Formula & Symmetry & System & Theory & Remark & Isotropic ¹⁷O hyperfine coupling a [MHz] & Axial ¹⁷O hyperfine coupling b (A∥ = a + 2b) [MHz] & Quadrupole coupling eQVzz/h of ¹⁷O [MHz] & Net spin on the atom (in its Voronoi cell) [electrons] \\
\hline
HfO2 & Pca21 & F on O's site next to Mg on Hf's site, charge 0, spin 1/2, on the O site with 3 Hf at a mean 2.10 Å, about C1 symmetry, nucleus: O with 2 Hf at 2.00 to 2.09 Å and 1 Mg at 2.16 Å, 2.62 Å from the atom with the most spin & DD-PBE0 on HSE06 geometries & this charge is never the stable one; the electron may be partly the host's own & -9.29 & -9.40 & -1.20 & 0.054 \\